{"formula": "Ir4Al", "sg": "I4/m", "case": "(001) surface, 9.6 Å film", "xc": "PBEsol", "surface energy σ [J m-2]": 3.09}
{"formula": "CaPtSn", "sg": "P31m", "case": "neutral C interstitial, 27-atom cell, from the pure elements", "xc": "r2SCAN+D3(BJ)-ATM+SOC", "ΔEf [eV]": 2.31}
{"formula": "NiP2", "sg": "Pnnm", "case": "Cu substituting for Ni, 1 in 8", "xc": "r²SCAN", "lattice parameter a [Å]": 4.373, "unit-cell parameter b [Å]": 5.474, "unit-cell edge length c [Å]": 3.487, "average distance from the dopant site to its 6 nearest neighbors [Å]": 2.326, "change in average atomic volume [%]": 1.417}
{"formula": "rhombohedral As2Ga6InP5", "sg": "R3m", "case": "neutral Ga vacancy (V_Ga) (site 1 of 6), 42-atom cell", "xc": "LDA", "remark": "doubtful", "net spin magnetisation per cell [μ_B]": 0.203, "maximum local spin moment [μ_B]": 0.024}